Calculated properties

crystal  case  functional  remark  result
substrate-free ZrO<sub>2</sub> film with a thickness of 3 cation layers, cut parallel to the (011) plane of the polar Pca21 crystal  bare slab, polar direction along c, face labels follow the polarization of the bulk-truncated structure  r²SCAN+rVV10  not checked against measurements; the film left that phase as it relaxed, and what it became depends on the search  mean QTAIM charge of the cations in cation plane 1 from the surface at the positive end of the polarization 2.59 e; mean QTAIM charge of the cations in cation plane 2 from the surface at the positive end of the polarization 2.64 e; mean QTAIM charge of the cations in cation plane 3 from the surface at the positive end of the polarization 2.59 e
mono-H-terminated Si(111), one H per top-layer Si  etch step I(g) → I (on the site's own Ge), with the surface's Ge-I parted (the first reaction of I• near the Ge-Si back bond of (*Si)GeI3), 1.15 nm² surface cell  r²SCAN+rVV10  not checked against measurements; without the halogen atom's spin-orbit coupling  initial-state adsorption energy E<sub>ads</sub> (negative values indicate binding) -0.54 eV; product energy with respect to the separated reactants -0.56 eV
amorphous InGaZnO4  Zn atom (bonded to 4 O; 3.50 Å from the defect) at an O vacancy holding one H (charge -1; as H on metal; the missing O was bonded to 2 In and 2 Zn; nearest metals Zn at 1.6 Å, Zn at 2.2 Å, In at 2.3 Å, In at 2.6 Å and Zn at 3.1 Å)  r2SCAN meta-GGA  not checked against measurements; a learned potential made the glass; it may ionize in a larger cell; metals trap two of the electrons, and in HSE06 such forms are almost never as stable as charge +1; includes a lasting rearrangement of the glass; without the cell's charged background, about 0.2 eV higher per unit of positive charge; with the core hole its sign may differ  Zn 1s binding energy shift without final-state effects, relative to the Zn average in the defect-free film -0.77 eV; initial-state chemical shift of the Zn 1s XPS binding energy from the same atom's defect-free value -0.48 eV
TiO<sub>2</sub>:La,Sb (rutile, 1 La_Ti + 1 Sb_Ti in 8 f.u.)  lowest in energy of the arrangements tried, cell shape and volume relaxed, space group C2  r²SCAN+rVV10  not checked against measurements; the rutile cell is partly reconstructed; functionals give different forms of the rutile cell  calculated VBM–CBM gap 2.64 eV